Compound & Symmetry & System & Functional & Calculated band gap [eV] & experiment \\
\hline
Cd2HgZnSe4 & Cm & +1.6% (001) biaxial strain, out-of-plane dimension fixed & HSE & 1.02 & - \\
Ti2CuAl3 & R-3m & - & HSE & 0.00 & - \\
NaRuF6 & R-3 & (0001) in-plane biaxial strain of +1% & r²SCANh & 3.25 & - \\
NiAs-type AlAs & P6_3/mmc & (0001) in-plane biaxial strain of +2.4% & HSE & 0.00 & unstrained AlAs (phase not stated): band gap 2.24 eV (4 K) \\